Simulation summary

Task: estimate the r²SCAN+rVV10 result for an ultrathin sheet of GeO4Sn2Zn (Pm) (2-layer stack) (remark: doubtful).
Answer: VBM depth below vacuum 4.08 eV

Task: estimate the DFT (PBEsol) result for a (11-20)-oriented surface of CGeSn2 (R3m) (thickness t = 3.9 Å).
Answer: VBM depth below vacuum 4.60 eV

Task: estimate the DFT (PBE) result for a film, in (0001) orientation, of N4Si3 (roughly 7 Å in thickness, outermost N sites occupied by As).
Answer: VBM depth below vacuum 5.33 eV

Q: What does PBE0@PBE give for a (001)-oriented surface of KS2Sb (C2/c) (thickness t = 5.8 Å)?
A: The VBM depth below vacuum is 5.69 eV.

Task: estimate the HSE06@PBE result for an ultrathin sheet of S3SeSn2 (Pm) (2-layer stack) (remark: doubtful).
Answer: VBM depth below vacuum 6.93 eV

Q: What does HSE06 hybrid DFT give for a (110)-oriented surface of AlSb (thickness t = 4.4 Å)?
A: The VBM depth below vacuum is 5.61 eV.
Experimentally, it has an ionisation energy of 5.15 eV (single crystal, (110) face, photoelectric threshold).

Q: What does DFT (PBEsol) give for the (001) surface of GeSi3 (Cmcm) (5.9 Å film, hydrogen-capped)?
A: The VBM depth below vacuum is 4.79 eV.

Q: What does HSE06@PBE give for a (110)-oriented surface of AsGa (thickness t = 16.3 Å)?
A: The VBM depth below vacuum is 5.25 eV.
Measurements on the (110) surface of AsGa (F-43m) find an ionisation energy of 5.5 eV (zinc blende, single crystal, (110) face, cleaved in UHV).